Simulation summary

When electron transport in monoclinic Sr$_2$Ti$_3$O$_8$ (space group C2/m, No. 12) is calculated with HSE06 + spin-orbit coupling, the Seebeck coefficient (1e+18 cm⁻³ doping, 300 K) is -706 uV/K, the Seebeck coefficient (1e+19 cm⁻³ doping, 300 K) is -508 uV/K, the Seebeck coefficient (1e+20 cm⁻³ doping, 300 K) is -311 uV/K and the Seebeck coefficient (1e+21 cm⁻³ doping, 300 K) is -126 uV/K.

When rhombohedral Ca$_3$UO$_6$ (space group R$\bar{3}$, No. 148) (temperature: 600 K) is calculated with DFT (r2SCAN), the κ$_{lat}$ is 3.2 W m-1 K-1, the lattice thermal conductivity without isotope scattering is 3.2 W m-1 K-1, the κ$_{ph}$ with boundary scattering for 100 nm grains is 2.6 W m-1 K-1, the lattice component of thermal diffusivity is 1.3 mm²/s, the volumetric heat capacity at constant volume is 2.57 MJ/(m³ K) and the heat-capacity-weighted anharmonic phonon linewidth as a percentage of frequency is 3.8.